Simulation summary

When the reaction Hf(NMe2)4 → Hf(NMe2)3* + NMe2* (Hf(NMe2)4 = tetrakis(dimethylamido)hafnium) at a full inhibitor layer of aniline (bound by aniline + OH* → C6H6N* + H2O; 4.6 per nm²) on hydroxylated monoclinic HfO2(-111), with 2.3 terminal OH and 2.3 bridging OH per nm² (1.31 nm² cell) is calculated with r²SCAN+rVV10 (remark: not checked against measurements; from a constrained structure, not a true saddle; the inhibitors move aside, over an unknown barrier), the apparent activation energy relative to the separated reactants is 11.38 eV, the activation energy Ea referenced to the adsorbed state is 12.03 eV and the change in transition-state energy on inhibition, inhibited minus uninhibited, most favourable site on each surface is 13.67 eV.

We ran r²SCAN+rVV10 on the reaction RuCpEt(CO)2 → Ru(C5H5)Et(CO)* + CO* (RuCpEt(CO)2 = dicarbonyl(cyclopentadienyl)(ethyl)ruthenium) at a full inhibitor layer of bis(dimethylamino)dimethylsilane (bound by SiMe2(NMe2)2 → SiC4H12N* + C2H6N*; 1.1 per nm²) on clean (100)-oriented TiN surface (1.78 nm² cell) (remark: not checked against measurements; from a constrained structure, not a true saddle) and found that its apparent activation energy relative to the separated reactants is 0.38 eV and its change in transition-state energy on inhibition, inhibited minus uninhibited, most favourable site on each surface is 1.00 eV.

We ran rev-vdW-DF2//r²SCAN+rVV10 on the reaction Ru(tmm)(CO)3 → Ru(tmm)(CO)2* + CO* (Ru(tmm)(CO)3 = tricarbonyl(trimethylenemethane)ruthenium) at a full inhibitor layer of butyltrihydroxysilane (bound by Si(nBu)(OH)3 → SiC4H11O3* + ½ H2; 5.1 per nm²), less one molecule per cell, on Ru(0001) (clean surface) (1.57 nm² cell) (remark: not checked against measurements; the reference layer relaxed to a lower form; the top may be a constrained point on the way into the layer) and found that its apparent activation energy relative to the separated reactants is 0.49 eV and its change in transition-state energy on inhibition, inhibited minus uninhibited, most favourable site on each surface is 3.82 eV.

When the reaction [C2H4S2]H* + HfCl4 → [C2H4S2]HfCl3* + HCl at a full inhibitor layer of 1,2-ethanedithiol (bound by ethanedithiol → C2H5S2* + ½ H2; 6.1 per nm²), less one molecule per cell, on bare Cu(111) (1.48 nm² cell) is calculated with optB88-vdW//r²SCAN+rVV10 (remark: not checked against measurements; from a constrained structure, not a true saddle; the products lie above the transition state; the reference layer relaxed to a lower form), the apparent activation energy relative to the separated reactants is -0.32 eV.

We ran rev-vdW-DF2//r²SCAN+rVV10 on the reaction C11H26NSi* + H2O → C11H27NOSi + H* at a full inhibitor layer of (dimethylamino)dimethyl(octyl)silane (bound by SiMe2(nOct)(NMe2) → SiC11H26N* + CH3*; 1.3 per nm²) on W(110) (clean surface) (1.48 nm² cell) (remark: r2SCAN+rVV10 missed its lab check on layers' densities and losses; crowded by its periodic images; the reference surface relaxed to a lower form) and found that its apparent activation energy relative to the separated reactants is 1.14 eV.